Relaxed structures from a DFT study of SiH2(NEt2)2 adsorbed on chlorinated rutile TiO2(110), with 2.6 terminal Cl and 2.6 bridging Cl per nm²

They can include metastable forms and reference structures, such as a clean host or a free molecule. Learned potentials proposed many of the starting structures, and made any amorphous part.

A slab (C8Cl12H46N2O150SiTi72), relaxed in r2SCAN+rVV10 with the first 108 atoms held:
291
Lattice="17.7045 0 0 0 12.9648 0 0 0 35" pbc="T T F"
H 0.857 6.479 5
H 3.808 6.479 5
H 6.759 6.479 5
H 9.71 6.479 5
H 12.66 6.479 5
H 15.611 6.479 5
H 0.857 12.962 5
H 3.808 12.962 5
H 6.759 12.962 5
H 9.71 12.962 5
H 12.66 12.962 5
H 15.611 12.962 5
H 2.945 4.038 5.433
H 5.896 4.038 5.433
H 8.846 4.038 5.433
H 11.797 4.038 5.433
H 14.748 4.038 5.433
H 17.698 4.038 5.433
O 2.939 6.291 5.391
O 5.889 6.291 5.391
O 8.84 6.291 5.391
O 11.791 6.291 5.391
O 14.742 6.291 5.391
O 17.692 6.291 5.391
H 2.945 10.521 5.433
H 5.896 10.521 5.433
H 8.846 10.521 5.433
H 11.797 10.521 5.433
H 14.748 10.521 5.433
H 17.699 10.521 5.433
O 2.938 12.774 5.391
O 5.889 12.773 5.391
O 8.84 12.773 5.391
O 11.791 12.773 5.391
O 14.742 12.773 5.391
O 17.692 12.774 5.391
O 0 3.241 6.001
O 2.951 3.241 6.001
O 5.902 3.241 6.001
O 8.852 3.241 6.001
O 11.803 3.241 6.001
O 14.754 3.241 6.001
O 0 9.724 6.001
O 2.951 9.724 6.001
O 5.901 9.724 6.001
O 8.852 9.724 6.001
O 11.803 9.724 6.001
O 14.754 9.724 6.001
Ti 0 0 7.27
Ti 2.951 0 7.27
Ti 5.902 0 7.27
Ti 8.852 0 7.27
Ti 11.803 0 7.27
Ti 14.754 0 7.27
O 1.475 1.269 7.27
O 4.426 1.269 7.27
O 7.377 1.269 7.27
O 10.328 1.269 7.27
O 13.278 1.269 7.27
O 16.229 1.269 7.27
Ti 1.475 3.241 7.27
Ti 4.426 3.241 7.27
Ti 7.377 3.241 7.27
Ti 10.328 3.241 7.27
Ti 13.278 3.241 7.27
Ti 16.229 3.241 7.27
O 1.475 5.214 7.27
O 4.426 5.214 7.27
O 7.377 5.214 7.27
O 10.328 5.214 7.27
O 13.278 5.214 7.27
O 16.229 5.214 7.27
Ti 0 6.482 7.27
Ti 2.951 6.482 7.27
Ti 5.902 6.482 7.27
Ti 8.852 6.482 7.27
Ti 11.803 6.482 7.27
Ti 14.754 6.482 7.27
O 1.475 7.751 7.27
O 4.426 7.751 7.27
O 7.377 7.751 7.27
O 10.328 7.751 7.27
O 13.278 7.751 7.27
O 16.229 7.751 7.27
Ti 1.475 9.724 7.27
Ti 4.426 9.724 7.27
Ti 7.377 9.724 7.27
Ti 10.328 9.724 7.27
Ti 13.278 9.724 7.27
Ti 16.229 9.724 7.27
O 1.475 11.696 7.27
O 4.426 11.696 7.27
O 7.377 11.696 7.27
O 10.328 11.696 7.27
O 13.278 11.696 7.27
O 16.229 11.696 7.27
O 0 3.241 8.538
O 2.951 3.241 8.538
O 5.902 3.241 8.538
O 8.852 3.241 8.538
O 11.803 3.241 8.538
O 14.754 3.241 8.538
O 0 9.724 8.538
O 2.951 9.724 8.538
O 5.901 9.724 8.538
O 8.852 9.724 8.538
O 11.803 9.724 8.538
O 14.754 9.724 8.538
O 0.009 6.465 9.294
O 2.959 6.473 9.301
O 5.892 6.472 9.286
O 8.89 6.473 9.283
O 11.839 6.468 9.324
O 14.734 6.462 9.313
O 0.031 12.942 9.279
O 2.98 12.94 9.318
O 5.878 12.939 9.311
O 8.863 12.94 9.292
O 11.817 12.944 9.301
O 14.741 12.946 9.287
Ti 7.386 6.466 10.358
Ti 16.193 6.463 10.424
Ti 16.237 12.95 10.357
Ti 7.309 12.955 10.449
Ti 10.346 -0.001 10.488
O 1.473 1.959 10.542
O 7.389 1.963 10.537
O 10.331 1.959 10.539
O 13.292 1.96 10.548
O 16.232 1.953 10.526
Ti 0.015 3.229 10.523
Ti 5.907 3.233 10.536
Ti 11.804 3.238 10.503
Ti 14.756 3.218 10.539
O 4.435 4.501 10.533
O 7.383 4.507 10.526
O 10.341 4.5 10.546
Ti 1.52 6.465 10.521
Ti 10.438 6.466 10.507
O 4.437 8.442 10.549
O 7.385 8.437 10.537
O 16.235 8.444 10.539
Ti 0.003 9.709 10.521
Ti 2.96 9.718 10.498
Ti 5.905 9.701 10.524
Ti 8.858 9.718 10.516
Ti 11.807 9.706 10.51
Ti 14.758 9.713 10.506
O 16.232 10.982 10.535
Ti 1.593 12.949 10.498
O 4.433 1.962 10.555
Ti 2.968 3.216 10.57
Ti 8.849 3.233 10.627
O 1.463 4.494 10.551
O 13.292 4.487 10.578
O 16.236 4.49 10.554
Ti 4.355 6.459 10.585
O 1.468 8.446 10.554
O 10.334 8.445 10.555
O 13.293 8.447 10.562
O 1.472 10.972 10.558
O 4.438 10.965 10.581
O 7.386 10.968 10.555
O 10.33 10.972 10.555
O 13.293 10.978 10.551
Ti 13.201 12.946 10.592
Ti 13.296 6.47 10.706
Ti 4.456 12.95 10.737
O 0.003 6.475 11.794
O 2.954 6.465 11.827
O 5.929 6.474 11.806
O 8.832 6.47 11.794
O 8.858 12.932 11.786
O 11.808 12.95 11.837
O 14.782 12.95 11.81
O 17.678 12.955 11.789
O 11.802 6.476 11.87
O 14.789 6.468 11.866
O 2.936 12.938 11.867
O 5.942 12.953 11.852
O 2.973 3.242 12.504
O 11.787 3.221 12.506
O 5.91 3.252 12.503
O 2.955 9.71 12.517
O 11.843 9.718 12.524
O 14.786 3.209 12.58
O 17.698 3.196 12.57
O 8.851 3.262 12.551
O 5.935 9.697 12.597
O 8.848 9.692 12.589
O 14.783 9.717 12.565
O 17.65 9.732 12.591
Ti 0.01 12.962 13.549
Ti 14.756 0.007 13.588
Ti 0.018 6.475 13.562
Ti 5.896 6.501 13.586
Ti 8.847 6.471 13.557
Ti 8.854 12.945 13.551
Ti 16.254 3.235 13.676
Ti 7.392 9.722 13.697
Ti 16.202 9.728 13.717
O 1.451 1.24 13.825
O 7.436 1.247 13.798
O 10.293 1.239 13.812
O 13.3 1.237 13.847
Ti 1.655 3.235 13.838
Ti 7.25 3.247 13.803
Ti 10.378 3.194 13.804
O 1.466 5.223 13.849
O 10.292 5.222 13.845
O 16.286 5.189 13.811
O 1.456 7.728 13.829
O 10.306 7.73 13.827
O 16.258 7.739 13.834
Ti 1.584 9.717 13.797
Ti 10.463 9.717 13.84
O 1.411 11.682 13.839
O 10.323 11.685 13.829
O 4.424 1.219 13.869
O 16.231 1.225 13.908
Ti 13.144 3.248 13.862
O 4.468 5.25 13.898
O 7.375 5.246 13.902
O 13.285 5.214 13.858
Ti 14.778 6.467 13.871
O 4.447 7.732 13.851
O 7.387 7.722 13.911
O 13.324 7.726 13.897
Ti 4.327 9.75 13.884
Ti 13.225 9.68 13.858
O 4.455 11.691 13.882
O 7.42 11.676 13.866
O 13.311 11.716 13.897
O 16.227 11.706 13.905
Ti 5.935 0.019 14.026
Ti 4.458 3.232 13.966
Ti 11.764 6.452 14.01
Ti 11.812 12.946 13.988
Ti 2.944 12.961 14.014
Ti 2.96 6.475 14.052
O 2.981 3.231 15.03
O 5.919 3.211 15.022
O 11.773 3.227 14.992
O 2.921 9.724 15.007
O 11.851 9.685 15.017
O 14.715 9.847 15.244
Cl 14.704 3.175 15.635
Cl 0.063 3.228 15.651
Cl 8.858 3.214 15.667
Cl 5.856 9.647 15.675
Cl 17.7 9.595 15.678
Cl 8.938 9.719 15.67
Cl 6.125 0.096 16.24
Cl 11.655 0.059 16.231
Cl 15.069 6.374 16.201
H 16.891 11.903 16.209
Cl 2.777 12.924 16.238
Cl 2.906 6.52 16.277
Cl 11.65 6.482 16.255
Si 14.376 10.438 16.739
H 16.327 0.504 16.775
H 12.941 10.625 16.921
H 14.654 8.137 17.127
C 16.459 12.419 17.063
N 15.132 11.84 17.316
H 13.833 1.324 17.381
N 14.608 8.91 17.826
H 12.532 8.689 17.929
H 16.69 9.086 17.96
H 0.642 12.849 17.981
C 17.423 12.328 18.233
C 14.292 1.031 18.322
H 15.263 1.521 18.407
H 13.385 12.067 18.447
C 14.394 12.486 18.428
H 17.678 11.29 18.454
H 13.526 6.482 18.58
C 13.364 8.634 18.632
C 15.883 8.75 18.609
H 16.023 7.679 18.761
H 13.662 1.399 19.133
H 17.018 12.789 19.136
C 13.378 7.28 19.309
H 13.248 9.45 19.347
H 14.858 12.227 19.387
H 12.407 7.121 19.78
H 15.759 10.561 19.791
C 15.909 9.493 19.926
H 14.142 7.199 20.081
H 16.892 9.354 20.377
H 15.166 9.121 20.631

A slab (C8Cl12H46N2O150SiTi72, net moment 2 μB), relaxed in r2SCAN+rVV10 with the first 108 atoms held:
291
Lattice="17.7045 0 0 0 12.9648 0 0 0 35" pbc="T T F"
H 0.857 6.479 5
H 3.808 6.479 5
H 6.759 6.479 5
H 9.71 6.479 5
H 12.66 6.479 5
H 15.611 6.479 5
H 0.857 12.962 5
H 3.808 12.962 5
H 6.759 12.962 5
H 9.71 12.962 5
H 12.66 12.962 5
H 15.611 12.962 5
H 2.945 4.038 5.433
H 5.896 4.038 5.433
H 8.846 4.038 5.433
H 11.797 4.038 5.433
H 14.748 4.038 5.433
H 17.698 4.038 5.433
O 2.939 6.291 5.391
O 5.889 6.291 5.391
O 8.84 6.291 5.391
O 11.791 6.291 5.391
O 14.742 6.291 5.391
O 17.692 6.291 5.391
H 2.945 10.521 5.433
H 5.896 10.521 5.433
H 8.846 10.521 5.433
H 11.797 10.521 5.433
H 14.748 10.521 5.433
H 17.699 10.521 5.433
O 2.938 12.774 5.391
O 5.889 12.773 5.391
O 8.84 12.773 5.391
O 11.791 12.773 5.391
O 14.742 12.773 5.391
O 17.692 12.774 5.391
O 0 3.241 6.001
O 2.951 3.241 6.001
O 5.902 3.241 6.001
O 8.852 3.241 6.001
O 11.803 3.241 6.001
O 14.754 3.241 6.001
O 0 9.724 6.001
O 2.951 9.724 6.001
O 5.901 9.724 6.001
O 8.852 9.724 6.001
O 11.803 9.724 6.001
O 14.754 9.724 6.001
Ti 0 0 7.27
Ti 2.951 0 7.27
Ti 5.902 0 7.27
Ti 8.852 0 7.27
Ti 11.803 0 7.27
Ti 14.754 0 7.27
O 1.475 1.269 7.27
O 4.426 1.269 7.27
O 7.377 1.269 7.27
O 10.328 1.269 7.27
O 13.278 1.269 7.27
O 16.229 1.269 7.27
Ti 1.475 3.241 7.27
Ti 4.426 3.241 7.27
Ti 7.377 3.241 7.27
Ti 10.328 3.241 7.27
Ti 13.278 3.241 7.27
Ti 16.229 3.241 7.27
O 1.475 5.214 7.27
O 4.426 5.214 7.27
O 7.377 5.214 7.27
O 10.328 5.214 7.27
O 13.278 5.214 7.27
O 16.229 5.214 7.27
Ti 0 6.482 7.27
Ti 2.951 6.482 7.27
Ti 5.902 6.482 7.27
Ti 8.852 6.482 7.27
Ti 11.803 6.482 7.27
Ti 14.754 6.482 7.27
O 1.475 7.751 7.27
O 4.426 7.751 7.27
O 7.377 7.751 7.27
O 10.328 7.751 7.27
O 13.278 7.751 7.27
O 16.229 7.751 7.27
Ti 1.475 9.724 7.27
Ti 4.426 9.724 7.27
Ti 7.377 9.724 7.27
Ti 10.328 9.724 7.27
Ti 13.278 9.724 7.27
Ti 16.229 9.724 7.27
O 1.475 11.696 7.27
O 4.426 11.696 7.27
O 7.377 11.696 7.27
O 10.328 11.696 7.27
O 13.278 11.696 7.27
O 16.229 11.696 7.27
O 0 3.241 8.538
O 2.951 3.241 8.538
O 5.902 3.241 8.538
O 8.852 3.241 8.538
O 11.803 3.241 8.538
O 14.754 3.241 8.538
O 0 9.724 8.538
O 2.951 9.724 8.538
O 5.901 9.724 8.538
O 8.852 9.724 8.538
O 11.803 9.724 8.538
O 14.754 9.724 8.538
O 0.009 6.465 9.296
O 2.959 6.472 9.303
O 5.892 6.471 9.288
O 8.89 6.472 9.285
O 11.839 6.467 9.326
O 14.733 6.461 9.315
O 0.032 12.942 9.281
O 2.98 12.941 9.32
O 5.877 12.94 9.313
O 8.863 12.941 9.294
O 11.817 12.944 9.304
O 14.74 12.947 9.291
Ti 7.385 6.467 10.358
Ti 16.192 6.464 10.423
Ti 16.236 12.948 10.357
Ti 7.309 12.954 10.45
O 1.473 1.961 10.542
O 7.388 1.964 10.537
O 10.332 1.961 10.539
O 13.291 1.961 10.548
O 16.231 1.955 10.526
Ti 0.016 3.229 10.522
Ti 5.907 3.234 10.537
Ti 11.803 3.239 10.502
Ti 14.757 3.217 10.536
O 4.435 4.499 10.533
O 7.383 4.505 10.527
O 10.342 4.498 10.546
Ti 1.519 6.466 10.521
Ti 10.438 6.467 10.507
O 4.437 8.442 10.549
O 7.385 8.437 10.537
O 16.234 8.444 10.539
Ti 0.003 9.708 10.513
Ti 2.96 9.719 10.492
Ti 5.905 9.7 10.517
Ti 8.858 9.718 10.509
Ti 11.806 9.705 10.504
Ti 14.758 9.714 10.501
O 16.232 10.982 10.535
Ti 1.592 12.947 10.498
Ti 10.346 12.962 10.489
O 4.433 1.964 10.556
Ti 2.969 3.215 10.57
Ti 8.849 3.232 10.628
O 1.463 4.493 10.551
O 13.292 4.486 10.578
O 16.236 4.489 10.553
Ti 4.354 6.461 10.586
O 1.468 8.445 10.554
O 10.334 8.445 10.554
O 13.293 8.447 10.562
O 1.472 10.972 10.558
O 4.438 10.966 10.58
O 7.386 10.969 10.556
O 10.331 10.972 10.555
O 13.293 10.978 10.551
Ti 13.201 12.945 10.592
Ti 13.296 6.472 10.707
Ti 4.455 12.948 10.738
O 0.003 6.474 11.795
O 2.954 6.464 11.828
O 5.928 6.473 11.807
O 8.831 6.469 11.794
O 8.858 12.933 11.786
O 11.808 12.95 11.838
O 14.782 12.95 11.812
O 17.677 12.956 11.79
O 11.801 6.475 11.871
O 14.789 6.467 11.867
O 2.936 12.939 11.868
O 5.942 12.953 11.853
O 2.973 3.241 12.504
O 11.787 3.22 12.505
O 5.91 3.252 12.502
O 8.851 3.261 12.549
O 2.954 9.71 12.516
O 11.843 9.718 12.524
O 14.786 3.208 12.579
O 17.698 3.196 12.568
O 5.934 9.697 12.597
O 8.848 9.691 12.589
O 14.783 9.717 12.564
O 17.65 9.733 12.591
Ti 0.01 12.962 13.549
Ti 14.756 0.007 13.589
Ti 0.018 6.475 13.562
Ti 5.896 6.501 13.587
Ti 8.847 6.47 13.557
Ti 8.853 12.945 13.551
Ti 16.253 3.236 13.674
Ti 7.391 9.721 13.696
Ti 16.202 9.729 13.714
O 1.451 1.241 13.826
O 7.435 1.248 13.799
O 10.293 1.24 13.813
O 13.3 1.238 13.848
Ti 1.654 3.235 13.839
Ti 7.25 3.246 13.804
Ti 10.379 3.193 13.804
O 1.465 5.222 13.849
O 10.292 5.221 13.845
O 16.286 5.188 13.809
O 1.456 7.727 13.828
O 10.306 7.729 13.828
O 16.257 7.738 13.833
Ti 1.584 9.717 13.795
Ti 10.462 9.717 13.837
O 1.411 11.682 13.839
O 10.323 11.685 13.827
O 4.424 1.22 13.869
O 16.231 1.226 13.908
Ti 13.145 3.248 13.86
O 4.467 5.249 13.898
O 7.375 5.245 13.902
O 13.285 5.214 13.857
Ti 14.778 6.468 13.871
O 4.446 7.731 13.851
O 7.387 7.721 13.911
O 13.323 7.725 13.897
Ti 4.327 9.75 13.881
Ti 13.224 9.681 13.858
O 4.455 11.692 13.882
O 7.419 11.677 13.866
O 13.311 11.716 13.897
O 16.226 11.707 13.907
Ti 5.935 0.018 14.027
Ti 4.458 3.232 13.965
Ti 11.764 6.452 14.011
Ti 11.811 12.945 13.988
Ti 2.944 12.961 14.015
Ti 2.96 6.475 14.053
O 2.981 3.231 15.03
O 5.919 3.211 15.021
O 11.773 3.227 14.99
O 2.921 9.723 15.005
O 11.85 9.685 15.015
O 14.715 9.847 15.244
Cl 0.062 3.228 15.65
Cl 14.704 3.177 15.633
Cl 8.858 3.214 15.666
Cl 5.856 9.647 15.674
Cl 17.699 9.592 15.677
Cl 8.938 9.719 15.669
Cl 6.125 0.096 16.241
Cl 11.651 0.055 16.231
Cl 15.073 6.374 16.2
H 16.899 11.899 16.215
Cl 2.777 12.925 16.239
Cl 2.906 6.519 16.277
Cl 11.649 6.476 16.256
Si 14.381 10.438 16.739
H 16.334 0.504 16.77
H 12.946 10.621 16.925
H 14.684 8.14 17.127
C 16.463 12.42 17.064
N 15.135 11.844 17.313
H 13.827 1.324 17.367
N 14.624 8.912 17.826
H 12.549 8.666 17.909
H 16.701 9.119 17.982
H 0.644 12.848 17.987
C 17.421 12.335 18.24
C 14.289 1.037 18.308
H 15.258 1.53 18.389
H 13.386 12.071 18.443
C 14.395 12.493 18.422
H 17.669 11.298 18.473
H 13.557 6.47 18.567
C 13.375 8.62 18.619
C 15.893 8.768 18.622
H 16.047 7.698 18.77
H 13.659 1.408 19.119
H 17.014 12.807 19.136
C 13.398 7.265 19.295
H 13.243 9.434 19.335
H 14.86 12.241 19.382
H 12.425 7.098 19.76
H 15.728 10.571 19.81
C 15.894 9.504 19.942
H 14.157 7.19 20.073
H 16.874 9.379 20.403
H 15.15 9.118 20.638

The free adsorbate (C8H22N2Si), relaxed in r2SCAN+rVV10:
33
C8H22N2Si
Si 0.353 0.138 -1.293
H -0.596 0.419 -2.405
H 1.747 0.01 -1.805
C -0.831 1.293 1.961
C -0.726 1.858 0.549
N 0.468 1.418 -0.163
C 1.684 2.165 0.117
C 1.774 3.493 -0.627
H -0.905 0.205 1.927
H 0.044 1.555 2.558
H -1.714 1.683 2.473
H -1.608 1.555 -0.025
H -0.753 2.954 0.583
H 1.762 2.342 1.198
H 2.541 1.544 -0.154
H 0.924 4.137 -0.397
H 1.786 3.323 -1.705
H 2.684 4.031 -0.352
C -2.642 -1.869 -0.155
C -1.437 -2.015 -1.079
N -0.258 -1.308 -0.605
C 0.477 -1.946 0.48
C 1.357 -3.106 0.024
H -2.93 -0.819 -0.07
H -2.426 -2.239 0.849
H -3.496 -2.431 -0.538
H -1.207 -3.079 -1.218
H -1.694 -1.63 -2.068
H 1.098 -1.185 0.964
H -0.222 -2.292 1.252
H 0.765 -3.894 -0.445
H 2.095 -2.761 -0.703
H 1.886 -3.547 0.871
